* α-quartz silica in P3$_{2}$21, complex of an aluminum-on-silicon substitution and an arsenic-on-silicon substitution, charge +1, spin 1/2, about C1 symmetry, nucleus: O with 2 Si at 1.59 to 1.63 Å, 2.58 Å from the atom with the most spin: HSE (remark: HSE06, which gave the structure, may spread the hole too far) net p-electron spin within the atom's projector augmented-wave sphere 0.069 electrons
* alpha-aluminum oxide, complex of a nitrogen-on-oxygen substitution and a vacancy on the oxygen sublattice, charge 0, spin 1/2, about C1 symmetry, nucleus: O with 4 Al at 1.85 to 1.98 Å, 1.85 Å from the atom with the most spin: HSE net p-electron spin within the atom's projector augmented-wave sphere 0.013 electrons
* bixbyite indium(III) oxide, nitrogen-on-oxygen substitution, charge +3, spin 1, about C1 symmetry, nucleus: O with 4 In at 2.15 to 2.25 Å, 2.86 Å from the atom with the most spin: HSE net p-electron spin within the atom's projector augmented-wave sphere 0.027 electrons
* monoclinic HfO2 in P21/c, Ru on Hf's site, charge +1, spin 3/2, about C1 symmetry, nucleus: O with 1 Ru at 2.06 Å and 3 Hf at 2.18 to 2.31 Å, 2.06 Å from the atom with the most spin: HSE net p-electron spin within the atom's projector augmented-wave sphere 0.053 electrons
* IGZO (InGaZnO$_{4}$) in P2/m, technetium-on-gallium substitution, Ga and Zn ordered in rows, charge +3, spin 1/2, about Cs symmetry, nucleus: O with 1 Tc at 1.84 Å and 3 In at 2.34 to 2.38 Å, 1.84 Å from the atom with the most spin: HSE net p-electron spin within the atom's projector augmented-wave sphere 0.052 electrons
* rutile SnO2 in P42/mnm, vacancy of Sn, charge -1, spin 1/2, about C1 symmetry, nucleus: O with 1 O at 1.31 Å and 1 Sn at 2.39 Å, part of the defect and with the most spin: HSE (remark: the state is in doubt) net p-electron spin within the atom's projector augmented-wave sphere 0.509 electrons
* β-gallium(III) oxide, vacancy on the gallium sublattice, charge +1, spin 1, on the Ga site with 4 O at a mean 1.84 Å, about C1 symmetry, nucleus: O with 1 O at 1.31 Å and 1 Ga at 2.17 Å, 6.56 Å from the atom with the most spin: HSE (remark: a lower, rearranged state exists; the state is in doubt) net p-electron spin within the atom's projector augmented-wave sphere 0.481 electrons
* wurtzite gallium nitride, gallium self-interstitial, charge +2, spin 1/2, about C3v symmetry, nucleus: N with 5 Ga at 1.95 to 2.23 Å, 1.95 Å from the atom with the most spin, mean of 3 alike: HSE net p-electron spin within the atom's projector augmented-wave sphere 0.043 electrons
* wurtzite aluminum nitride, nitrogen self-interstitial, charge +1, spin 1, about Cs symmetry, nucleus: N with 1 N at 1.27 Å and 2 Al at 1.90 to 1.92 Å, part of the defect and with the most spin, mean of 2 alike: HSE net p-electron spin within the atom's projector augmented-wave sphere 0.557 electrons
* zinc-blende gallium arsenide in F$\bar{4}$3m, complex of a nitrogen-on-arsenic substitution and a vacancy on the arsenic sublattice, charge 0, spin 1/2, about C1 symmetry, nucleus: N with 4 Ga at 2.04 to 2.07 Å, part of the defect, 2.07 Å from the atom with the most spin: HSE (remark: this charge is never the stable one) net p-electron spin within the atom's projector augmented-wave sphere 0.045 electrons
* wurtzite zinc oxide in P6$_{3}$mc, antimony-on-zinc substitution, charge +2, spin 1/2, about C3v symmetry, nucleus: O with 1 Sb at 1.99 Å and 3 Zn at 2.09 Å, 1.99 Å from the atom with the most spin: HSE (remark: this charge is never the stable one) net p-electron spin within the atom's projector augmented-wave sphere 0.094 electrons
* HfZrO4 in Pc, F on O's site next to a vacancy of O, polar orthorhombic phase, Hf and Zr in alternate (001) planes, charge 0, spin 1/2, on the O site with 2 Hf and 1 Zr at a mean 2.11 Å and the O site with 2 Hf and 2 Zr at a mean 2.19 Å, about C1 symmetry, nucleus: O with 2 Hf at 2.03 to 2.17 Å and 1 Zr at 2.09 Å, 3.58 Å from the atom with the most spin: HSE net p-electron spin within the atom's projector augmented-wave sphere 0.015 electrons
* sinoite (disilicon dinitride oxide), boron-on-silicon substitution, charge +1, spin 1, about C1 symmetry, nucleus: N with 1 B at 1.65 Å and 2 Si at 1.80 to 1.82 Å, 2.66 Å from the atom with the most spin: HSE net p-electron spin within the atom's projector augmented-wave sphere 0.507 electrons
* tetragonal SrTiO3 in I4/mcm, Al on Ti's site, charge +1, spin 1, about C1 symmetry, nucleus: O with 1 Al at 1.94 Å, 1 Ti at 2.15 Å and 3 Sr at 2.75 to 2.82 Å, with the most spin, mean of 2 alike: HSE (remark: some of the distortion may be the host's own) net p-electron spin within the atom's projector augmented-wave sphere 0.589 electrons
* β-silicon nitride, complex of hydrogen in an interstitial position and hydrogen in an interstitial position, charge -1, spin 1/2, about Cs symmetry, nucleus: N with 3 Si at 1.70 to 1.74 Å, 1.74 Å from the atom with the most spin: HSE (remark: this charge is never the stable one) net p-electron spin within the atom's projector augmented-wave sphere 0.036 electrons
* monoclinic zirconium dioxide, arsenic-on-oxygen substitution, charge +2, spin 1/2, on the O site with 3 Zr at a mean 2.09 Å, about C1 symmetry, nucleus: O with 1 As at 1.90 Å and 3 Zr at 2.21 to 2.24 Å, 1.9 Å from the atom with the most spin: HSE (remark: this charge is never the stable one) net p-electron spin within the atom's projector augmented-wave sphere 0.040 electrons
* anatase titanium dioxide in I4$_{1}$/amd, oxygen–titanium divacancy, charge -1, spin 1/2, about Cs symmetry, nucleus: Ti with 6 O at 1.80 to 2.18 Å, 1.98 Å from the atom with the most spin, mean of 2 alike: HSE (remark: this charge is never the stable one) net p-electron spin within the atom's projector augmented-wave sphere -0.003 electrons, d-orbital spin population in the atom's PAW sphere -0.026 electrons